Calculated properties

crystal	symmetry	method	result
Ti2Co3NiSiGe3	P1	PET-OMat-S (machine-learned potential)	Hill shear modulus 52.12 GPa; aggregate Young's modulus Y (VRH) 140.4 GPa; highest Γ-point phonon frequency of the simulation cell 453.2 cm-1; ΔE_mix vs. C222 Ti2Co3NiSi4 and C222 Ti2Co3NiGe4 0.873 meV/atom; Hill-averaged Poisson ratio 0.347; isotropic aggregate V_P 5.651 km s⁻¹
Zr2Ti3Ni2	C2/m	PET-OMat-S (machine-learned potential)	Hill shear modulus 23.88 GPa; aggregate Young's modulus Y (VRH) 66.97 GPa; Hill-averaged Poisson ratio 0.403; isotropic aggregate V_P 4.887 km s⁻¹; polycrystalline shear wave velocity 1.974 km s⁻¹; θ_D from the mean sound velocity 258.0 K
Mn3Si	Pmmn	PET-OMat-S (machine-learned potential)	Hill shear modulus 54.50 GPa; aggregate Young's modulus Y (VRH) 142.8 GPa; Hill-averaged Poisson ratio 0.311; isotropic aggregate V_P 5.288 km s⁻¹; polycrystalline shear wave velocity 2.772 km s⁻¹; θ_D from the mean sound velocity 411.4 K
La2FeZnC	P4/mmm	MACE-MPA-0 (machine-learned potential)	Hill shear modulus 34.12 GPa; aggregate Young's modulus Y (VRH) 88.90 GPa; elastic stiffness coefficient c11 134.7 GPa; elastic stiffness coefficient c12 42.39 GPa; elastic stiffness coefficient c13 31.96 GPa; elastic stiffness coefficient c33 201.4 GPa
Cd2Hg2ZnS5	I-4m2	Stillinger-Weber (force field)	Hill shear modulus 27.07 GPa; aggregate Young's modulus Y (VRH) 71.78 GPa; elastic stiffness coefficient c11 118.7 GPa; elastic stiffness coefficient c12 38.94 GPa; elastic stiffness coefficient c13 50.87 GPa; elastic stiffness coefficient c33 99.73 GPa
Nb6RuPd	Pm-3	PET-OMat-S (machine-learned potential)	Hill shear modulus 76.30 GPa; aggregate Young's modulus Y (VRH) 201.8 GPa; elastic stiffness coefficient c11 343.7 GPa; elastic stiffness coefficient c12 112.6 GPa; elastic stiffness coefficient c44 57.44 GPa; highest Γ-point phonon frequency of the simulation cell 287.5 cm-1
Sn2ZnO3	Pmn21	MACE-MPA-0+D3(BJ) (machine-learned potential)	Hill shear modulus 10.90 GPa; aggregate Young's modulus Y (VRH) 28.20 GPa; Hill-averaged Poisson ratio 0.293
BaSr3Se3Te	Immm	DFT (r2SCAN)	Hill shear modulus 25.38 GPa; aggregate Young's modulus Y (VRH) 62.82 GPa; ΔE_mix vs. I4/mmm Ba4Se3Te and I4/mmm Sr4Se3Te 22.79 meV/atom; Hill-averaged Poisson ratio 0.238; isotropic aggregate V_P 3.996 km s⁻¹; polycrystalline shear wave velocity 2.343 km s⁻¹
Li2BeSiSe4	I-4	PET-OMat-S (machine-learned potential)	Hill shear modulus 20.19 GPa; aggregate Young's modulus Y (VRH) 51.88 GPa; elastic stiffness coefficient c11 63.27 GPa; elastic stiffness coefficient c12 22.21 GPa; elastic stiffness coefficient c13 34.50 GPa; elastic stiffness coefficient c33 52.93 GPa
HfTiS4	C2/m	PET-MAD-S 1.6+D3(BJ) (machine-learned potential)	Hill shear modulus 26.62 GPa; aggregate Young's modulus Y (VRH) 65.88 GPa; Hill-averaged Poisson ratio 0.237
ScBiSe3	Cm	r2SCAN+D3(BJ)	Hill shear modulus 21.84 GPa; aggregate Young's modulus Y (VRH) 54.53 GPa; Hill-averaged Poisson ratio 0.248
TiNbCo2Cu	Pmc21	PET-OMat-S (machine-learned potential)	Hill shear modulus 53.20 GPa; aggregate Young's modulus Y (VRH) 144.1 GPa; highest Γ-point phonon frequency of the simulation cell 290.4 cm-1; Hill-averaged Poisson ratio 0.354; isotropic aggregate V_P 5.510 km s⁻¹; polycrystalline shear wave velocity 2.618 km s⁻¹